With ωB97M-V/SMD//B3LYP-D4 with no outer waters, we obtain for aqueous [CoBr(H2O)5]²⁺ (octahedral, singlet) (remark: a species may have a lower form) an IAO charge on Co of 1.40 e, an IAO charge on the Br ligand of -0.49 e, an average IAO charge per water ligand of 0.22 e and a most positive IAO partial charge among the hydrogen atoms of 0.458 e.